First-principles data

We ran GGA-PBEsol on tetragonal AlInBeSe4 (I-4) and found that its low-frequency dielectric constant is 10. We ran PET-OMat-S (machine-learned potential) on MnBeZn2O4 (I-42m) (-1.6% uniaxial strain along [110]) and found that its cell volume per atom is 11 Å³ per atom. When cubic PtNi4Hf (F-43m) is calculated with SevenNet-l3i5 (machine-learned potential), the min. optical phonon freq. at Γ (imag. as negative) is 87.26 cm^-1. When tetragonal Li2KAsS4 (I-42m) is calculated with PET-MAD-S 1.6 (machine-learned potential), the G_Hill is 17.52 GPa, the Young's modulus (Voigt–Reuss–Hill average) is 44.06 GPa, the C11 is 59.67 GPa, the C12 is 25.56 GPa, the C13 is 19.24 GPa and the C33 is 36.14 GPa.